When ordered Ba0.5Sr0.5ZrAs2O8 (C2/m, #12) is calculated with revPBE0, the calculated energy gap is 6.32 eV.
We ran DFT-LDA on CeFeGe2 (Cmcm) (on the lattice of CeFeSi2) and found that its calculated energy gap is 0.00 eV.
We ran HSE on ZnS (P3m1) and found that its calculated energy gap is 3.28 eV. Experimentally, ZnS (phase not stated) has a band gap of 3.8 eV (direct).
We ran HSE on AgCdInSe3 (Cm, #8) (Cm-ordered, unlike-pair fraction 57%) and found that its calculated energy gap is 0.70 eV.
When ordered Pb2SnS1.5Se1.5 (Cm, #8) is calculated with r²SCANh+SOC (remark: doubtful), the calculated energy gap is 0.60 eV.
We ran HSE on Nb2SbO7F (Cmmm, #65) and found that its calculated energy gap is 3.20 eV.
We ran HSE on YPt3B2 (P6/mmm, #191) and found that its calculated energy gap is 0.00 eV.
When ordered Sr0.5Ca0.5SnO3 (P4/mmm, #123) (fixed BaCaSn2O6 cell) is calculated with DD-r²SCANH, the calculated energy gap is 4.14 eV.